First-principles data

When NbTi3O8 in P2/m is calculated with r2SCAN, the min. NN distance for Nb is 1.998 Å.
When B3AlN2P2 in P3m1 is calculated with PBEsol, the ΔEf is -0.51 eV per atom.
When HfSiO4 (hafnium silicate) in F-43m (-2.25% biaxial (001) strain at constant perpendicular cell length) is calculated with PBE, the strain energy Es is 18.14 meV/atom and the average in-plane normal stress (+ tensile, − compressive) is -5.547 GPa.
When Au2Bi2PNCl2 in R3m (pressurized to 1.5 GPa) is calculated with PBE, the computed Eg is 0.00 eV.
When In3AlP4 in P-43m (under biaxial strain of +2.4% in the (001) plane) is calculated with SevenNet-0 (machine-learned potential), the V/N is 25.5 A^3/atom.
When an ultrathin sheet of Ga2SeS is calculated with WC, the valence band maximum below the vacuum level is 6.01 eV.
We ran PBE on TiSnO4 in Pnc2 (uniaxially strained by -1.6% along [010]) and found that its maximum first-shell bond length around oxygen is 2.230 Å and its mean strain normal to the load axis is 0.590 %.
We ran MACE-MPA-0 (machine-learned potential) on KLiNb2Se6 in R32 and found that its ΔEf is -0.72 eV per atom.